[DFT-PBEsol] Au4Ag2In3 [C2/m]: density of states N(E) averaged over approximately E_F ± 0.2 eV = 0.293 states/eV per atom, G_VRH = 20.25 GPa, E_VRH = 56.72 GPa, polycrystalline Poisson's ratio ν (Hill average) = 0.401, longitudinal sound speed in the polycrystalline material = 3.052 km/s, polycrystalline shear wave velocity = 1.242 km/s
[DFT-PBEsol] Al5PAs2Sb2 [I-4m2]: lowest zone-center optical phonon frequency (negative if imaginary) = 54.22 cm^-1